Crystal	Space group	Method	Remark	Result
Ga3B2P5	R3m, No. 160	HSE03	-	calculated minimum vertical band gap 1.510 eV
BaCaTi2O6	Pmm2, No. 25	MACE-MPA-0 (machine-learned potential)	doubtful: it relaxed to a cell whose proportions differ from the given one's by over 8%	atomic volume 13.2 A^3/atom